Within r²SCAN+rVV10, a vacuum-separated HfO2 (100) slab containing 6 cation planes and constructed from the antipolar orthorhombic structure (space group Pbca) (Miller indices refer to a 10.0 × 5.2 × 5.0 Å cell, 1×2 supercell, clean surfaces) (remark: not checked against measurements) is found to have an average Bader charge on the cations of cation plane 1, counting inwards from the surface (mean of the two sides) of 2.56 e, an average Bader charge on the cations of cation plane 2, counting inwards from the surface (mean of the two sides) of 2.65 e and an average Bader charge on the cations of cation plane 3, counting inwards from the surface (mean of the two sides) of 2.66 e.
Within r²SCAN+rVV10, an M-phase (P21/c) ZrO2 (-111) film with 5 layers of metal ions and vacuum on both sides (surface loading of 6 H2O for every 44 Å² of each face) (remark: not checked against measurements) is found to have an average Bader charge on the cations of cation plane 1, counting inwards from the surface (mean of the two sides) of 2.68 e, an average Bader charge on the cations of cation plane 2, counting inwards from the surface (mean of the two sides) of 2.67 e and an average Bader charge on the cations of cation plane 3, counting inwards from the surface (mean of the two sides) of 2.68 e.